r2SCAN meta-GGA gives CaMgAuGa (space group Amm2, #38) a reflectance (450 nm) of 61 %, a reflectance (550 nm) of 55 %, a reflectance (633 nm) of 52 % and a reflectance (650 nm) of 53 %.